First-principles data

At the HSE06 level, Cu2HfSSe2 (C2/m, monoclinic) (-2.4% uniaxial strain along [010]) shows a calculated band gap of 1.4 eV.

At the r2SCAN level, Pd5Ag2Cu2Sn3 (Imm2, orthorhombic) (+1.2% uniaxial strain along [001]) shows a lattice constant a of 3.980 Å, a lattice constant b of 11.87 Å, a lattice constant c of 8.300 Å, a density of 10.42 g/cm³, a mean distance to the nearest neighbour of 2.724 Å and a shortest distance from Ag to its first shell of neighbours of 2.748 Å.

At the HSE06 level, Ag3AuCd2Ge2S4Se4 (C2, monoclinic) shows a mean distance from the Au site to its 4 nearest neighbours of 2.827 Å.

At the PBEsol level, Na4SeO5 (I4, tetragonal) (on the lattice of Na4TeO5) shows a mean electron effective mass of 0.51 electron masses.

According to r2SCAN, Ta6NbWC4N4 (Fmm2) (-1% uniaxial strain along [010]) has a longest distance from W to its first shell of neighbours of 2.237 Å and a mean transverse strain of 0.221 %.

According to vdW-DF-C09, Ni2In-type Mn2Sn (P63/mmc) (spins ferromagnetic) (remark: doubtful: it includes the strain energy of another functional's geometry) has a formation energy of 0.3 eV per atom.

According to PBEsol, B2 PdAl (on the lattice of PdGa) has a bulk modulus of 156 GPa.

According to r2SCAN, SrHfSb (I4/mmm, tetragonal) has a formation energy of -0.7 eV per atom.

At the r2SCAN level, V3GaO8 (Cm) (spins ferromagnetic) shows a volume of 11 Å³ per atom.

At the r²SCAN+D3(BJ) level, C6H12AgN2O8 (P-1, triclinic) (+2.4% biaxial strain in the (001) plane) shows a density of states within about 0.4 eV of the Fermi level of 0.097 states/eV per atom, an energy relative to the unstrained cell of 0.938 meV/atom and a mean in-plane stress, positive in tension of 0.676 GPa.

At the r2SCAN level, Ti2Co4AlIr (P4/mmm) shows a density of 9.433 g/cm³, a mean distance to the nearest neighbour of 2.506 Å, a lattice constant a of 3.788 Å, a lattice constant c of 6.756 Å and a mean distance from the Al site to its 12 nearest neighbours of 2.541 Å.

At the optPBE-vdW level, Sn2Se (P6_3/mmc, hexagonal) shows a volume of 28 Å³ per atom.

At the BEEF-vdW level, Mn2Au10AlIn (I4/mmm) (spins ferromagnetic) (remark: doubtful: it relaxed to a cell whose proportions differ from the given one's by over 8%) shows a density of states within about 0.4 eV of the Fermi level of 0.426 states/eV per atom, a spin polarisation near the Fermi level of -25.15 % and a largest spin moment on one atom of 4.235 μB.

According to PET-OMat-S+D3(BJ) (machine-learned potential), Mg4Zn4S7Se (P3m1) has a volume of 21 Å³ per atom.

According to PET-OMat-S (machine-learned potential), CoNi2PdGe4 (Pm, monoclinic) has a shear modulus (Hill average) of 51.57 GPa, a Young's modulus (Hill average) of 137.3 GPa, a Poisson's ratio (Hill average) of 0.331, a longitudinal speed of sound in a polycrystal of 4.951 km/s, a transverse speed of sound in a polycrystal of 2.486 km/s and an elastic Debye temperature of 342.3 K.

According to LAK, HfMoCN (R3m, rhombohedral) (remark: doubtful: it includes the strain energy of another functional's geometry) has a formation energy of -0.8 eV per atom.

According to SevenNet-0 (machine-learned potential), Zn2TaN3 (C2/m, monoclinic) has a formation energy of -0.4 eV per atom.

At the SevenNet-0 (machine-learned potential) level, CrCo8 (I4/mmm, tetragonal) (+2.4% uniaxial strain along [100]) shows an energy relative to the unstrained cell of 2.417 meV/atom and a uniaxial stress, positive in tension of 2.989 GPa.

According to HSE06, CMn2 (C2/m, monoclinic) (spins 90° spiral) has a calculated band gap of 0.0 eV.

At the PBEsol level, Mg2Ni3O8 (C2/m, monoclinic) shows a formation energy of -1.4 eV per atom.

At the r2SCAN level, ordered Zr0.5Ti2.5C2 (P3m1, trigonal) shows a formation energy of -0.8 eV per atom.

At the r2SCAN level, NiPt3Te4 (Fmmm, orthorhombic) (+3% biaxial strain in the (001) plane) shows a density of states within about 0.2 eV of the Fermi level of 0.140 states/eV per atom, an energy relative to the unstrained cell of 14.04 meV/atom and a mean in-plane stress, positive in tension of 2.938 GPa.

According to r2SCAN, YPd2In3 (P6/mmm, hexagonal) has a formation energy of -0.6 eV per atom.

At the PBEsol level, IrNi5 (C2/m) (+0.8% uniaxial strain along [001]) shows a lattice constant a of 7.934 Å, a lattice constant b of 3.518 Å, a lattice constant c of 5.046 Å, a density of 12.11 g/cm³, a mean distance to the nearest neighbour of 2.483 Å and a shortest distance from Ir to its first shell of neighbours of 2.500 Å.